formula	case	functional	remark	isotropic ¹¹⁵In HFCC [MHz]	principal ¹¹⁵In hyperfine coupling constant of least magnitude [MHz]	¹¹⁵In hyperfine coupling tensor principal component (intermediate in magnitude) [MHz]	¹¹⁵In hyperfine coupling tensor principal component (largest in magnitude) [MHz]
InGaZnO4 in the amorphous state	In atom (neighbours O at 2.11, 2.15, 2.18, 2.26, 2.27 and 2.51 Å; nearest metal In at 3.16 Å; 5.72 Å from the defect) at an O vacancy holding one H (charge 0; as H on metal; the missing O was bonded to 1 Ga and 2 Zn; nearest metals Zn at 1.8 Å, Ga at 1.9 Å, Zn at 2.0 Å, Zn at 2.7 Å and Zn at 3.3 Å)	r²SCAN	not checked against measurements; a learned potential made the glass; it may ionize in a larger cell; this method's Ga and In couplings were 30 to 70% too small in two measured radicals; the isotropic part lacks core polarization; this form is never the stable one in HSE06	34.4	34.2	34.3	34.7